Calculations on ScLiHfSe₄ in Imma with MACE-MPA-0+D3(BJ) (machine-learned potential) yield a volume of 23.7 Å³/atom.
With DFT (PBEsol), we obtain for Co₃PtNi₂ in P2/m (+1.5% uniaxial strain parallel to [010]) a net magnetic moment of 1.14 μB/atom.
Calculations on COTe in R3m (+2% uniaxial strain parallel to [112̄0]) with rVV10 (remark: doubtful) yield a mean electron effective mass of 0.95 m_e.
Calculations on La2CoAg in P21/m (-0.75% uniaxial strain along [010]) with PET-OMat-S (machine-learned potential) (remark: doubtful: it relaxed to a cell whose proportions differ from the given one's by over 8%) yield an energy relative to the unstrained cell of 0.093 meV/atom and a uniaxial stress, positive in tension of -0.121 GPa.
Calculations on Ti₄AlSiC₂ in P6̄m2 with r2SCAN meta-GGA yield a density of 4.197 g/cm³, a mean distance to the nearest neighbour of 2.277 Å, a lattice constant a of 3.054 Å, a lattice constant c of 13.25 Å and a mean distance from the Si site to its 12 nearest neighbours of 2.872 Å.
With DFT-LDA, we obtain for NbSeTe in P1 a calculated band gap of 0.00 eV.
With MACE-MPA-0 (machine-learned potential), we obtain for Pb₂Sn₂CdS₅ in R3m a formation energy of -0.47 eV/atom.
With r2SCAN meta-GGA, we obtain for CoNi₂Sn₃ in P3̄m1 (lattice parameters set to CoNi₂Al₃ values) an elastic constant C33 of 650.7 GPa, an elastic constant C44 of 96.29 GPa, a Poisson's ratio (Hill average) of 0.391, a longitudinal speed of sound in a polycrystal of 6.883 km/s, a transverse speed of sound in a polycrystal of 2.916 km/s and an elastic Debye temperature of 433.5 K.
Calculations on TiSnPt₂S₈ in C2/m with r2SCAN meta-GGA yield a lattice constant a of 11.85 Å, a lattice constant b of 7.137 Å, a lattice constant c of 7.172 Å, a density of 5.341 g/cm³, a mean distance to the nearest neighbour of 2.417 Å and a β of the conventional cell of 123.5 °.
Calculations on Nb2Co3Mo in R-3m with DFT (PBEsol) yield a volume of 13.3 Å³/atom.
With DFT (PBEsol), we obtain for AgIn₈Bi₂ in C2/m (ε_biax = -3.6% in the (100) plane) a volume of 25.8 Å³/atom.
Calculations on ordered Sn₀.₆₂₅Ge₀.₃₇₅O in P4mm (ε_biax = +1.5% in the (001) plane) with DFT-LDA yield a mean electron effective mass of 0.25 m_e.